orthorhombic SrTaO2N (C2221, #20) by r²SCAN shifted to the HSE06 gap → real part of the refractive index for E ∥ a at 589 nm 2.33, n (E ∥ b, λ = 589 nm) 2.71, c-axis refractive index at 589 nm 2.93
monoclinic Ca3WO6 (C2/m, #12) by r²SCAN shifted to the HSE06 gap → n (E ∥ b, λ = 589 nm) 2.05, n (λ = 589 nm, E at 24° to c) 2.06, RI at 589 nm (vibration direction 58° from a) 2.09
Sr4CuZnW2O12 (P4/m) by r²SCAN shifted to the HSE06 gap → n_⊥c (λ = 589 nm) 2.13, c-axis refractive index at 589 nm 2.02
monoclinic Ag5Ni2F12 (C2/m, #12) by r²SCAN+U shifted to the HSE06 gap → n (E ∥ b, λ = 589 nm) 2.31, n (λ = 589 nm, E at 22° to c) 1.49, RI at 589 nm (vibration direction 37° from a) 1.67
monoclinic MgIn2Te2Se2 (C2, #5) by r²SCAN+rVV10 shifted to the HSE06 gap → n(589 nm) nearly ⊥ ab 2.95, n (E ∥ b, λ = 589 nm) 2.96, RI at 589 nm (vibration direction 6° from a) 3.14
monoclinic PaTiO4 (P2/c, #13) by r²SCAN shifted to the HSE06 gap → RI at 589 nm (vibration direction 30° from a) 1.12, n (E ∥ b, λ = 589 nm) 2.11, n (λ = 589 nm, E at 22° to c) 2.39
C20H15BrO3S (P21) by r²SCAN+rVV10 shifted to the HSE06 gap → n (E ∥ b, λ = 589 nm) 1.74, RI at 589 nm (vibration direction 9° from a) 1.84, n(589 nm) nearly ⊥ ab 2.07
Li3Cr3SiO8 (R-3m) by r²SCAN+U shifted to the HSE06 gap → n_⊥c (λ = 589 nm) 2.03, c-axis refractive index at 589 nm 1.84
MnNb2O6 (Pbcn) by r²SCAN+U shifted to the HSE06 gap → real part of the refractive index for E ∥ a at 589 nm 2.40, n (E ∥ b, λ = 589 nm) 2.27, c-axis refractive index at 589 nm 2.37
SrLa4Al4TiO15 (Pmma) by r²SCAN shifted to the HSE06 gap → real part of the refractive index for E ∥ a at 589 nm 2.10, n (E ∥ b, λ = 589 nm) 2.10, c-axis refractive index at 589 nm 2.11
double perovskite LiSm2IrO6 by r²SCAN shifted to the HSE06 gap → RI at 589 nm (vibration direction 56° from a) 2.01, n (λ = 589 nm, E at 22° to c) 2.00, n (E ∥ b, λ = 589 nm) 2.92
triclinic C2H4LiNaO5 (P-1, #2) by r²SCAN+rVV10 shifted to the HSE06 gap → RI at 589 nm (vibration direction 5° from a) 1.40, n (λ = 589 nm, E at 44° to b) 1.51, n (λ = 589 nm, E at 24° to c) 1.60